First-principles data

| Formula | Symmetry | Theory | G0W0 electron lifetime at 2 eV [fs] | hot-electron inelastic mean free path at 2 eV calculated with G0W0 [nm] | hot-electron inelastic mean free path at 5 eV calculated with G0W0 [nm] | hot-hole lifetime at 2 eV (G0W0) [fs] | Inelastic mean free path (IMFP) of 2 eV holes from G₀W₀ [nm] |
|---|---|---|---|---|---|---|---|
| bismuth antimonide | Pmma, orthorhombic | G0W0 from r²SCAN | 13.9 | 18.2 | 2.1 | 14.5 | 13.9 |
| BiGeTe2 | R-3m, rhombohedral | G0W0 from r²SCAN | 4.7 | 4.6 | 2.1 | 15.3 | 13.1 |